[r2SCAN on r2SCAN+rVV10 geometries] monoclinic ZrO₂(-111) hydroxylated to 4.5 bridged OH groups/nm², surface Zr atom (bonded to 6 O, and to Cl of the adsorbate; 1.2 Å below the adsorbate-free surface's top heavy atom) beside reacted SiH2Cl2 (split into SiH2 (on O) and 2 × Cl (on Zr)), coverage 0.75 × 10¹⁴ cm⁻² (remark: other products may be lower): initial-state Bader charge of Zr (no core hole) = 2.64 e, final-state partial charge on Zr from Bader analysis, including the charge of the core hole = 2.67 e